Simulation summary

Compound	System	Functional	Remark	Result
amorphous In-Ga-Zn oxide (In:Ga:Zn = 3:1:2)	In atom (bonded to 5 O; 3.55 Å from the defect) at interstitial H (charge +1; as a hydroxyl; nearest metals Zn at 2.3 Å, Zn at 2.3 Å, In at 2.6 Å, In at 2.9 Å and In at 3.0 Å)	LAK on r²SCAN geometries	such values missed their lab check, which had only other elements; a learned potential made the glass; the sign means little, as η is near 1	quadrupole coupling C_Q of ¹¹⁵In 272 MHz
low-density amorphous InGaZnO4 (4.75 g/cm³)	In atom (bonded to 5 O; 2.91 Å from the defect) at interstitial H (charge -1; as H on metal; nearest metals Ga at 1.6 Å, In at 2.9 Å, Zn at 2.9 Å, In at 3.1 Å and Zn at 3.1 Å)	DFT (r2SCAN)	such values missed their lab check, which had only other elements; a learned potential made the glass; the structure isn't a minimum in HSE06; usually not the lowest form at this charge; includes a lasting rearrangement of the glass	quadrupole coupling C_Q of ¹¹⁵In 281 MHz; field-gradient asymmetry η 0.73
amorphous indium zinc oxide with an atomic In:Zn ratio of 1:3	In atom (bonded to 5 O; 3.13 Å from the defect) at interstitial H (charge +1; as a hydroxyl; nearest metals Zn at 2.4 Å, Zn at 2.5 Å, Zn at 2.6 Å, In at 2.7 Å and Zn at 2.8 Å)	HSE06 on r²SCAN geometries	such values missed their lab check, which had only other elements; a learned potential made the glass; includes a lasting rearrangement of the glass	quadrupole coupling C_Q of ¹¹⁵In 101 MHz
amorphous indium gallium oxide with an atomic In:Ga ratio of 3:1	In atom (bonded to 6 O; 3.78 Å from the defect) at an O vacancy holding one H (charge -1; as H on metal; the missing O was bonded to 3 In and 1 Ga; nearest metals In at 2.0 Å, Ga at 2.1 Å, In at 2.5 Å, In at 3.3 Å and In at 3.6 Å)	HSE06 on r²SCAN geometries	such values missed their lab check, which had only other elements; a learned potential made the glass; it may ionize in a larger cell; metals trap two of the electrons, and in HSE06 such forms are almost never as stable as charge +1; includes a lasting rearrangement of the glass	quadrupole coupling C_Q of ¹¹⁵In 80 MHz
amorphous indium gallium oxide with an atomic In:Ga ratio of 1:1	In atom (bonded to 5 O at 2.10 to 2.15 Å), pristine structure from quench run 2	DFT (r2SCAN)	such values missed their lab check, which had only other elements; a learned potential made the glass	quadrupole coupling C_Q of ¹¹⁵In -154 MHz; field-gradient asymmetry η 0.05
amorphous In-Ga-Zn oxide (In:Ga:Zn = 1:4:1)	In atom (bonded to 5 O; to 6 O without the defect; 2.55 Å from the defect) at an O vacancy (charge 0; the missing O was bonded to 1 In and 2 Ga; nearest metals Ga at 1.3 Å, Ga at 1.7 Å, In at 2.5 Å, Ga at 3.1 Å and Ga at 3.4 Å)	DFT (r2SCAN)	such values missed their lab check, which had only other elements; a learned potential made the glass	quadrupole coupling C_Q of ¹¹⁵In 268 MHz; field-gradient asymmetry η 0.13
amorphous indium zinc oxide with an atomic In:Zn ratio of 1:1	In atom (bonded to 5 O and 1 H; to 5 O without the defect; 1.96 Å from the defect) at interstitial H (charge -1; as H on metal; nearest metals In at 2.0 Å, In at 2.0 Å, Zn at 2.8 Å, In at 2.9 Å and In at 3.8 Å)	DFT (r2SCAN)	such values missed their lab check, which had only other elements; a learned potential made the glass; usually not the lowest form at this charge	quadrupole coupling C_Q of ¹¹⁵In 236 MHz; field-gradient asymmetry η 0.77
amorphous 1:3:6 indium-gallium-zinc oxide	In atom (bonded to 5 O; 3.59 Å from the defect) at an O vacancy (charge +2; the missing O was bonded to 2 In, 1 Ga and 1 Zn; nearest metals In at 2.0 Å, Zn at 2.2 Å, Ga at 2.3 Å, In at 2.7 Å and Zn at 3.3 Å)	LAK on r²SCAN geometries	such values missed their lab check, which had only other elements; a learned potential made the glass; includes a lasting rearrangement of the glass	quadrupole coupling C_Q of ¹¹⁵In 272 MHz
amorphous 4:2:3 indium-gallium-zinc oxide	In atom (bonded to 4 O; to 5 O without the defect; 2.28 Å from the defect) at an O vacancy holding one H (charge -1; as H on metal; the missing O was bonded to 2 In and 2 Ga; nearest metals In at 1.5 Å, Zn at 1.7 Å, In at 2.3 Å, Ga at 2.8 Å and Ga at 3.7 Å)	DFT (r2SCAN)	such values missed their lab check, which had only other elements; a learned potential made the glass; metals trap two of the electrons, and in HSE06 such forms are almost never as stable as charge +1	quadrupole coupling C_Q of ¹¹⁵In -210 MHz; field-gradient asymmetry η 0.52
amorphous 3:1:1 indium-gallium-zinc oxide	In atom (bonded to 6 O; 3.38 Å from the defect) at interstitial H (charge -1; as H on metal; nearest metals Ga at 1.7 Å, In at 1.8 Å, Zn at 2.7 Å, In at 3.2 Å and In at 3.3 Å)	LAK on r²SCAN geometries	such values missed their lab check, which had only other elements; a learned potential made the glass; usually not the lowest form at this charge	quadrupole coupling C_Q of ¹¹⁵In 167 MHz
amorphous indium zinc oxide with an atomic In:Zn ratio of 1:5	In atom (bonded to 5 O; 3.74 Å from the defect) at an O vacancy holding two H (charge +2; as one H on metal and a hydroxyl; the missing O was bonded to 1 In and 3 Zn; nearest metals Zn at 1.9 Å, Zn at 2.2 Å, In at 2.3 Å, Zn at 2.8 Å and Zn at 3.1 Å)	HSE06 on r²SCAN geometries	such values missed their lab check, which had only other elements; a learned potential made the glass	quadrupole coupling C_Q of ¹¹⁵In 260 MHz
amorphous 10:1:1 indium-gallium-zinc oxide	In atom (bonded to 6 O; 2.97 Å from the defect) at an O vacancy holding two H (charge 0; as two H on metals; the missing O was bonded to 4 In; nearest metals In at 2.1 Å, In at 2.2 Å, In at 2.3 Å, In at 2.3 Å and In at 3.4 Å)	HSE06 on r²SCAN geometries	such values missed their lab check, which had only other elements; a learned potential made the glass	quadrupole coupling C_Q of ¹¹⁵In -190 MHz
amorphous In-Ga-Zn oxide (In:Ga:Zn = 1:2:1)	In atom (bonded to 6 O; 3.52 Å from the defect) at an O vacancy holding one H (charge -1; as H on metal; the missing O was bonded to 1 In, 2 Ga and 1 Zn; nearest metals Ga at 1.8 Å, In at 2.0 Å, In at 2.2 Å, Zn at 2.5 Å and In at 3.2 Å)	DFT (r2SCAN)	such values missed their lab check, which had only other elements; a learned potential made the glass; the structure isn't a minimum in HSE06; metals trap two of the electrons, and in HSE06 such forms are almost never as stable as charge +1	quadrupole coupling C_Q of ¹¹⁵In -410 MHz; field-gradient asymmetry η 0.59
amorphous 2:1:1 indium-gallium-zinc oxide	In atom (bonded to 5 O; to 6 O without the defect; 2.36 Å from the defect) at an O vacancy (charge +2; the missing O was bonded to 3 In and 1 Zn; nearest metals In at 2.4 Å, Zn at 2.5 Å, In at 2.6 Å, In at 2.6 Å and In at 3.4 Å)	DFT (r2SCAN)	such values missed their lab check, which had only other elements; a learned potential made the glass; the sign means little, as η is near 1	quadrupole coupling C_Q of ¹¹⁵In -258 MHz; field-gradient asymmetry η 0.94
amorphous In-Ga-Zn oxide (In:Ga:Zn = 2:1:3)	In atom (bonded to 5 O at 2.09 to 2.18 Å) (the lower in coupling of 2 such), defect-free, quenched sample 2	HSE06 on r²SCAN geometries	such values missed their lab check, which had only other elements; a learned potential made the glass	quadrupole coupling C_Q of ¹¹⁵In 202 MHz
amorphous 5:1:3 indium-gallium-zinc oxide	In atom (bonded to 6 O; 3.53 Å from the defect) at an O vacancy (charge 0; the missing O was bonded to 3 In and 1 Zn; nearest metals In at 1.7 Å, In at 1.9 Å, Zn at 2.2 Å, In at 2.7 Å and In at 3.5 Å)	HSE06 on r²SCAN geometries	such values missed their lab check, which had only other elements; a learned potential made the glass	quadrupole coupling C_Q of ¹¹⁵In -270 MHz
amorphous In-Ga-Zn oxide (In:Ga:Zn = 2:2:1)	In atom (bonded to 6 O and 1 H; to 6 O without the defect; 2.02 Å from the defect) at interstitial H (charge -1; as H on metal; nearest metals In at 1.8 Å, In at 2.0 Å, Ga at 2.8 Å, In at 3.1 Å and Zn at 3.2 Å)	HSE06 on r²SCAN geometries	such values missed their lab check, which had only other elements; a learned potential made the glass; usually not the lowest form at this charge	quadrupole coupling C_Q of ¹¹⁵In 163 MHz
amorphous 5:1:6 indium-gallium-zinc oxide	In atom (bonded to 4 O at 1.99 to 2.09 Å), pristine structure from quench run 3	HSE06 on r²SCAN geometries	such values missed their lab check, which had only other elements; a learned potential made the glass	quadrupole coupling C_Q of ¹¹⁵In 340 MHz
amorphous In-Ga-Zn oxide (In:Ga:Zn = 2:1:2)	In atom (bonded to 4 O; to 5 O without the defect; 3.97 Å from the defect) at an O vacancy holding one H (charge +1; as H on metal; the missing O was bonded to 1 In, 1 Ga and 2 Zn; nearest metals Zn at 2.0 Å, Zn at 2.0 Å, Ga at 2.2 Å, In at 2.9 Å and Zn at 3.1 Å)	LAK on r²SCAN geometries	such values missed their lab check, which had only other elements; a learned potential made the glass; includes a lasting rearrangement of the glass	quadrupole coupling C_Q of ¹¹⁵In -254 MHz
a-In2O3	In atom (bonded to 5 O at 2.08 to 2.23 Å) (the higher in coupling of 2 such), pristine structure from quench run 4	r²SCAN with semicore states	such values missed their lab check, which had only other elements; a learned potential made the glass	quadrupole coupling C_Q of ¹¹⁵In 93 MHz